First-principles data

compound & symmetry & system & theory & remark & result \\
\hline
Nb4RhTi4 (110) surface & No. 139 & 13.6 Å film & HISS & - & average DOS within approximately ±0.2 eV of the Fermi level 0.984 states/eV per atom \\
AlAu2Ca (100) surface & No. 62 & 3.7 Å film & DFT-HSE06 & doubtful & average DOS within approximately ±0.2 eV of the Fermi level 0.479 states/eV per atom \\
Ni4Pd (110) surface & No. 87 & 12.0 Å film & HSE03 & - & average DOS within approximately ±0.2 eV of the Fermi level 0.276 states/eV per atom; near-EF spin polarization -16.37 %; largest atomic spin magnetic moment 1.034 μB \\
InSn2Zr & No. 123 & - & mBEEF & - & average DOS within approximately ±0.2 eV of the Fermi level 0.537 states/eV per atom; average band velocity magnitude at EF 5.444 10⁵ m/s \\
Ge2MoSi4Ti2 (001) surface & No. 21 & 6.5 Å film & HSEsol & - & average DOS within approximately ±0.2 eV of the Fermi level 0.641 states/eV per atom \\
CGeTi3 (110) surface & No. 63 & 12.1 Å film & vdW-DF2 & - & average DOS within approximately ±0.2 eV of the Fermi level 0.855 states/eV per atom \\
PdZn5 & P-62m & (10-10) surface, 8.2 Å film & DFT-HSE06 & - & average DOS within approximately ±0.2 eV of the Fermi level 0.199 states/eV per atom \\
In3La3Rh2 & No. 189 & - & DFT-PBEsol & - & average DOS within approximately ±0.2 eV of the Fermi level 0.723 states/eV per atom; G_VRH 26.25 GPa; VRH Young's modulus 70.50 GPa; C11 106.3 GPa; C12 59.04 GPa; C13 62.80 GPa \\
GaMnNiRh (110) surface & No. 216 & 8.3 Å film & DFT-PBEsol & - & average DOS within approximately ±0.2 eV of the Fermi level 0.560 states/eV per atom; near-EF spin polarization 2.08 %; largest atomic spin magnetic moment 3.801 μB \\
Pt2Sc3Sn3 (10-10) surface & No. 189 & 12.8 Å film & WC & - & average DOS within approximately ±0.2 eV of the Fermi level 0.525 states/eV per atom \\
HfVAu4 & P4/mmm & (101) surface, 9.6 Å film & DFT-PBEsol & - & average DOS within approximately ±0.2 eV of the Fermi level 0.762 states/eV per atom; near-EF spin polarization 18.40 %; largest atomic spin magnetic moment 2.038 μB \\
CuGeHf2 (010) surface & No. 11 & 11.2 Å film & DFT-r2SCAN & - & average DOS within approximately ±0.2 eV of the Fermi level 0.791 states/eV per atom \\